* iron-doped HfO₂, monoclinic P21/c polymorph, 18.8% cation-site substitution, 4.69% of O sites vacant as compensation, relaxed lattice parameters and positions (zero stress), one Hf₂₆Fe₆O₆₁ SQS, no configurational averaging: r2SCAN meta-GGA (remark: not checked against measurements; an electronic state is unsure) average high-frequency dielectric constant ε_∞ 4.78
* tetragonal (P42/nmc) HfO2 with Al on 12.5% of the cation sites and compensating vacancies on 3.12% of the O sites, with the dopants clustered on neighbouring sites, fully relaxed Hf₂₈Al₄O₆₂ supercell: r2SCAN+rVV10 (remark: not checked against measurements; the tetragonal cell is distorted, and is tetragonal only on average) average high-frequency dielectric constant ε_∞ 4.48
* tetragonal (P42/nmc) ZrO2 with Ga on 6.25% of the cation sites and compensating vacancies on 1.56% of the O sites, clamped to the polar phase's (111) plane at -2% biaxial strain, in its own lowest orientation, one quasi-random Zr30Ga2O63 cell: r2SCAN+rVV10 (remark: not checked against measurements) average high-frequency dielectric constant ε_∞ 4.99
* charge-compensated Mg-doped tetragonal HfO₂ (P42/nmc) with Mg on 6.25% of cation sites and vacancies on 3.12% of O sites, coherent with the (001) plane of the polar phase at +2% biaxial strain, in its own most stable orientation, one SQS supercell (Hf₃₀Mg₂O₆₂): r2SCAN+rVV10 (remark: not checked against measurements; the tetragonal cell is distorted, and is tetragonal only on average) average high-frequency dielectric constant ε_∞ 4.55
* Pca2_1 HfO₂:(Y,Gd) with 3.12% Y and 3.12% Gd on the cation sublattice and 1.56% charge-compensating V_O on the O sublattice, relaxed lattice parameters and positions (zero stress), one Hf₃₀YGdO₆₃ SQS, no configurational averaging: HSE06 hybrid DFT (remark: not checked against measurements) average high-frequency dielectric constant ε_∞ 4.37
* Ta,N-codoped polar orthorhombic ZrO₂ (Pca2₁) with Ta on 3.12% of cation sites and N on 1.56% of anion sites, relaxed lattice parameters and positions (zero stress), one Zr₃₁TaO₆₃N SQS, no configurational averaging: HSE06 hybrid DFT (remark: not checked against measurements) average high-frequency dielectric constant ε_∞ 4.76
* Al,Ce-codoped m-Hf₀.₅Zr₀.₅O₂ (P21/c), 6.25% Al and 3.12% Ce per cation site, compensating V_O on 1.56% of O sites, relaxed lattice parameters and positions (zero stress), one Zr₁₅Hf₁₄Al₂CeO₆₃ SQS, no configurational averaging: HSE06 hybrid DFT (remark: not checked against measurements) average high-frequency dielectric constant ε_∞ 4.36
* P42/nmc tetragonal HfO₂ containing 6.25% titanium on the metal sites, coherent with the (001) plane of the polar phase at -2% biaxial strain, in its own most stable orientation, one SQS supercell (Hf₃₀Ti₂O₆₄): DFT-LDA (remark: not checked against measurements; the tetragonal cell is distorted, and is tetragonal only on average) average high-frequency dielectric constant ε_∞ 5.24
* ZrO₂ (polar orthorhombic Pca2₁) doped with Co on 3.12% of the cation sublattice and charge-balanced by vacancies on 1.56% of O sites, relaxed lattice parameters and positions (zero stress), one Zr₃₁CoO₆₃ SQS, no configurational averaging: DFT (PBEsol) (remark: not checked against measurements) average high-frequency dielectric constant ε_∞ 5.53
* monoclinic (P21/c) ZrO2 with In on 12.5% of the cation sites and compensating vacancies on 3.12% of the O sites, stress-free, one quasi-random Zr28In4O62 cell: DFT-LDA (remark: not checked against measurements) average high-frequency dielectric constant ε_∞ 5.14
* polar orthorhombic (Pca21) Hf0.5Zr0.5O2 with W on 12.5% of the cation sites and compensating vacancies on 6.25% of the cation sites, stress-free, one quasi-random Zr14Hf12W4O64 cell: r2SCAN meta-GGA (remark: not checked against measurements; the polar phase is strongly distorted) average high-frequency dielectric constant ε_∞ 4.87
* ZrO₂ (polar orthorhombic Pca2₁) doped with La on 12.5% of the cation sublattice and charge-balanced by vacancies on 3.12% of O sites, relaxed lattice parameters and positions (zero stress), one Zr₂₈La₄O₆₂ SQS, no configurational averaging: r2SCAN+rVV10 (remark: not checked against measurements; the polar phase is strongly distorted) average high-frequency dielectric constant ε_∞ 4.94
* ZrO₂ (polar orthorhombic Pca2₁) doped with Pb on 9.38% of the cation sublattice and charge-balanced by vacancies on 4.69% of O sites, relaxed lattice parameters and positions (zero stress), one Zr₂₉Pb₃O₆₁ SQS, no configurational averaging: DFT (PBEsol) (remark: not checked against measurements) average high-frequency dielectric constant ε_∞ 5.68
* tetragonal (P42/nmc) HfO2 with Al on 12.5% of the cation sites and Ta on 12.5% of the cation sites, stress-free, one quasi-random Hf24Al4Ta4O64 cell: r2SCAN+rVV10 (remark: not checked against measurements; the tetragonal cell is distorted, and is tetragonal only on average) average high-frequency dielectric constant ε_∞ 4.63
* charge-compensated Mg-doped tetragonal ZrO₂ (P42/nmc) with Mg on 3.12% of cation sites and vacancies on 1.56% of O sites, relaxed lattice parameters and positions (zero stress), one Zr₃₁MgO₆₃ SQS, no configurational averaging: DFT (PBEsol) (remark: not checked against measurements) average high-frequency dielectric constant ε_∞ 5.50
* tetragonal (P42/nmc) Hf0.5Zr0.5O2 with Nd on 18.8% of the cation sites and compensating vacancies on 4.69% of the O sites, stress-free, one quasi-random Hf13Zr13Nd6O61 cell: r2SCAN meta-GGA (remark: not checked against measurements; the tetragonal cell is distorted, and is tetragonal only on average; the cell is held, and may deform if free; nearer to cubic than to tetragonal) average high-frequency dielectric constant ε_∞ 4.75